MnHf(BO3)2 (R-3, rhombohedral) was studied in r²SCAN+U, where its theoretical density equals 5.65 g cm⁻³ and its energy relative to competing phases equals -1 meV atom⁻¹. Within r²SCAN+rVV10, Mg7Hg6ReTe14 (R3, rhombohedral) is found to have a magnetic moment per atom of 0.00 Bohr magnetons per atom. Mg2Zn (I4/mcm) was studied in DFT-r2SCAN, where its bulk modulus B equals 51 GPa. ordered DyIn0.25Ga0.75O3 (Ia-3, cubic) was studied in DFT-r2SCAN, where its ΔEf equals -3.00 eV per atom. Ac2SnO (P3121, trigonal) was studied in DFT-HSE06, where its theoretical bandgap equals 0.41 eV. Within rev-vdW-DF2, Al8O7Cl8 (Cmm2, orthorhombic) is found to have a cell volume per atom of 15.6 Å³ per atom. K2SiO3 (potassium metasilicate) (Cmce, orthorhombic) was studied in DFT-HSE06, where its theoretical minimum vertical gap between the valence and conduction bands equals 6.08 eV. Cs2Th2As3 (P-3m1, trigonal) was studied in rev-vdW-DF2, where its sliding energy barrier equals 0.02 meV/Å^2 and its interlayer slip barrier (harder-to-shear interface if there are two) equals 0.02 meV/Å^2. Within DFT-r2SCAN, Mn9Pt2B8 (Pbam) is found to have a G of 125 GPa and an E of 306 GPa. Within a calculation of effective masses (r²SCAN on HSE06's structure, without spin-orbit coupling), Be2Si3CN4 (P21, monoclinic) is found to have an energy separation between the CBM and the opposite-spin conduction band edge of 0.00 eV, a vertical energy gap from the conduction band edge to the next band up of 0.14 eV, a smallest separation ΔE_min to the next band for near-edge hole states of 0.10 eV, an effective hole mass mh* along the direction of smallest mass of 0.53 m₀, a highest hole effective mass in any crystal direction of 7.63 m₀ and an abs(Ev↑ − Ev↓) of 0.00 eV. Within r²SCAN+rVV10, Sr2SbS2 (P4/nmm) is found to have a cell volume per atom of 28.3 Å³ per atom. Within DFT-r2SCAN, the neutral rhodium vacancy in Mg6Ni13Rh3Si7 (R3m, rhombohedral) is found to have a total magnetic moment difference (cell with one vacancy minus perfect cell) of 0.00 μ_B. Within G0W0 from r²SCAN, Na3CaBiO5 (C2/m, monoclinic) (against: water) is found to have a theoretical QP gap at the G0W0 level of 3.65 eV. La8Ti7WMoSb7O48 (P312) was studied in DFT-r2SCAN (remark: the magnetic order is undecided), where its maximum local moment m_max equals 1.50 μ_B, its saturation magnetisation μ_0M_s equals 0.04 T and its energy change from FM to the most stable non-FM ordering equals 0.0 meV per magnetic atom. Within DFT-r2SCAN, CsBiMoO5 (P2/c, monoclinic) is found to have a G of 9 GPa and an E of 22 GPa. the Ni5Pd3(01-12) surface (R-3m, rhombohedral) was studied in DFT-r2SCAN, where its work function Φ equals 4.82 eV. TlSe-type InGaTe2 (I4/mcm) was studied in r²SCAN+rVV10, where its magnetic moment per atom equals 0.00 Bohr magnetons per atom. Within r²SCAN+U, ScMoO2 (C2/c, monoclinic) is found to have a theoretical density of 5.14 g cm⁻³ and an energy relative to competing phases of 277 meV atom⁻¹. Within DFT-r2SCAN, the (131) surface of Nb5Co (Cmmm) (no spin) is found to have a surface energy per unit area of 2.29 J m-2. Rb2SrB3CN2 (C2, monoclinic) was studied in RPA on RPBE's orbitals, for r²SCAN+rVV10's lowest face, where its E_surf (RPA) equals 0.23 J m-2. Within DFT-r2SCAN, NdMo2Fe10 (Immm, orthorhombic) is found to have a bulk modulus B of 148 GPa. Sm18Si4As17 (R-3m, rhombohedral) was studied in DFT-r2SCAN, where its ΔEf equals -1.59 eV per atom. Experiment gives TaC (Fm-3m) a bulk modulus of 330 GPa (298 K, isothermal). B1 tantalum carbide was studied in r²SCAN, Reuss's bound at 300 K, where its BR (300 K, r2SCAN) equals 329.0 GPa. Mn3CdB (Pm-3m, cubic) was studied in DFT-r2SCAN, where its maximum local moment m_max equals 3.21 μ_B, its saturation magnetisation μ_0M_s equals 1.63 T, its magnitude of the spin polarisation P at the Fermi energy equals 23 % and its energy change from FM to the most stable non-FM ordering equals 62.8 meV per magnetic atom. ZnMnF4 (P21/c, monoclinic) was studied in r²SCAN+U, where its maximum local moment m_max equals 4.28 μ_B, its saturation magnetisation μ_0M_s equals 0.00 T and its energy change from FM to the most stable non-FM ordering equals -7 meV per magnetic atom. Hf2Nb5C5 (P-1, triclinic) was studied in DFT-r2SCAN, where its magnetic moment per atom equals 0.00 Bohr magnetons per atom. h-BN-type ZnO (P63/mmc) was studied in DD-r²SCANH with spin-orbit coupling, where its smallest vertical gap relative to the band gap Eg, both from DD-r2SCANH equals 0.03 eV. Within DFT-r2SCAN, Nb6AsSeS6 (Pm, monoclinic) is found to have a G of 53 GPa and an E of 133 GPa. NaCd2GaTe4 (I-42m, tetragonal) was studied in r²SCAN+rVV10, where its magnetic moment per atom equals 0.00 Bohr magnetons per atom. Within DFT-r2SCAN, CsRuIr2O6 (Cmcm) (remark: the magnetic order is undecided) is found to have a maximum local moment m_max of 1.01 μ_B, a saturation magnetisation μ_0M_s of 0.10 T, a magnitude of the spin polarisation P at the Fermi energy of 13 % and an energy change from FM to the most stable non-FM ordering of 0.0 meV per magnetic atom. Within HSE06+D3, ordered Mg0.5Cd0.5GeN2 (Pc, monoclinic) is found to have a magnetic moment per atom of 0.00 Bohr magnetons per atom. ZrRhIr2PdAu (C2/m) was studied in DFT-r2SCAN, where its theoretical density equals 15.59 g cm⁻³, its energy relative to competing phases equals 51 meV atom⁻¹, its cohesive energy equals 6.00 eV per atom and its total DOS at the Fermi energy equals 0.62 per eV per atom.